Computed values

SiS2 [P21/c] was studied in HSE06, where its calculated band-gap energy equals 4.08 eV.